Calculated properties

compound, symmetry, theory, remark, result
Sn₂IrLa₈, "C2/m, #12", r2SCAN, -, net μ_spin (SOC) 0.61 μB per formula unit
CuTe₂, "P-3m1, #164", r2SCAN+rVV10, -, per-atom electron population of the occupied Cu(3d) states 9.7; centre of gravity of the occupied Cu 3d states with respect to the Fermi energy -3.35 eV; per-atom electron population of the occupied Te(5s) states 1.9; centre of gravity of the occupied Te 5s states with respect to the Fermi energy -11.51 eV; per-atom electron population of the occupied Te(5p) states 4.2; centre of gravity of the occupied Te 5p states with respect to the Fermi energy -3.33 eV
Sc2Nb2C3, C2/m, r2SCAN, "metallic, and in good metals electrons carry most of the heat", B/G ratio 1.36; longitudinal wave speed c_L 7.78 km/s; sound velocity v_T (shear mode) 4.75 km/s; average acoustic velocity 5.24 km/s; Θ_D 653 K; minimum lattice thermal conductivity κ_min 1.7 W/mK
Cd[B(OH)4]2·2H2O, P2/c, r2SCAN+rVV10, -, conduction-band density-of-states effective mass 0.54 m₀; effective density of states at the conduction band edge at room temperature 9.9e+18 per cm³; E_CB2 − E_CB1 1.95 eV; hole effective mass 5.9 m₀; hole DOS effective mass 8.9 m₀; hole effective density of states (Nv) at room temperature 6.6e+20 per cm³